Simulation summary

With rev-vdW-DF2, we obtain for scission of surface-bound RuCl2(CO)3 into surface-bound RuCl2(CO)2 and CO on Ru(0001) predosed with H to 9.8 atoms/nm² (1.02 nm² cell) a Ru–C distance in the transition state, breaking bond of 2.61 angstrom, a magnitude of the imaginary vibrational wavenumber at the saddle point, slab kept rigid of 71 1/cm, a net Bader charge of the adsorbate at the transition state of -0.81 e and a ZPE correction to Ea,fwd of -0.01 eV.